DFT results

r2SCAN+rVV10 predicts that the GaN(10−10)/AgMg(110) interface (remark: this method failed its lab check) has a W_sep of 1.59 J/m2, a work of adhesion (capped at twice the metal surface energy) of 1.59 J/m2 and a wetting angle of 63 degrees.

r2SCAN+rVV10 predicts that BaCeO3(001) with an InAs(110) overlayer has a W_sep of 1.21 J/m2, a minimum distance across the interface d_min of 2.13 Å and an interface dipole potential of 1.50 eV.